Q: What does r2SCAN ΔSCF on r2SCAN+rVV10 geometries give for a surface Mo atom (bonded to O and 10 Mo, and to S of the adsorbate; 1.1 Å below the adsorbate-free surface's top heavy atom) beside intact adsorbed HexSH on Mo(110), with half a layer of O in threefold hollows (2×1) (coverage 0.89 per nm²) (remark: its lab check passed, but had no case like this; at best metastable, as a reacted form is lower)?
A: The BE(Mo 3d5/2) relative to the Fermi edge with single-line experimental calibration is 228.12 eV, the Mo 3d5/2 CLS relative to the substrate component is 0.22 eV, the initial-state part of BE(Mo 3d5/2) − BE(substrate Mo 3d5/2) is 0.34 eV and the core-hole screening contribution to the Mo 3d5/2 BE shift relative to the substrate signal is -0.12 eV.

Q: What does PBEsol ΔSCF on r2SCAN+rVV10 geometries give for a Mo atom (bonded to 2 O and 2 Cl, and to Ru of the surface) of intact adsorbed MoO2Cl2 on clean Ru(0001) (surface concentration Γ = 0.99 nm⁻²) (remark: its lab check passed, but had no case like this; partly dissociated, with a bond stretched by over 18%; its calibration, in a metal, may not carry over; at best metastable, as a reacted form is lower; less sure for a transition metal in a compound)?
A: The BE(Mo 3d5/2) relative to the Fermi edge with single-line experimental calibration is 228.90 eV.